Sr2Li2AsP (#187) was studied in r2SCAN, where its number of electrons in occupied 4s states per As atom equals 1.7, its DOS-weighted average of E − E_VBM over occupied As 4s states equals -9.46 eV, its number of electrons in occupied 4p states per As atom equals 5.0, its DOS-weighted average of E − E_VBM over occupied As 4p states equals -1.34 eV, its number of electrons in occupied 3p states per P atom equals 4.9 and its DOS-weighted average of E − E_VBM over occupied P 3p states equals -1.42 eV.

Within r2SCAN+U, InMoO4 (P-3m1) is found to have a number of electrons in occupied 2p states per O atom of 4.8 and a DOS-weighted average of E − E_VBM over occupied O 2p states of -2.84 eV.

Ir7Y4Si6 (#229) was studied in r2SCAN, where its number of electrons in occupied 4d states per Y atom equals 2.2, its occupied Y 4d band center relative to the Fermi level equals -3.38 eV, its number of electrons in occupied 5d states per Ir atom equals 8.0, its occupied Ir 5d band center relative to the Fermi level equals -3.03 eV, its number of electrons in occupied 3p states per Si atom equals 2.9 and its occupied Si 3p band center relative to the Fermi level equals -3.67 eV.

NpPm2Rb2S6 (#12) was studied in r2SCAN+rVV10, where its number of electrons in occupied 4p states per Rb atom equals 6.0, its DOS-weighted average of E − E_VBM over occupied Rb 4p states equals -10.36 eV, its number of electrons in occupied 5d states per Pm atom equals 1.8, its number of electrons in occupied 6d states per Np atom equals 2.3, its number of electrons in occupied 5f states per Np atom equals 3.9 and its DOS-weighted average of E − E_VBM over occupied Np 5f states equals -0.56 eV.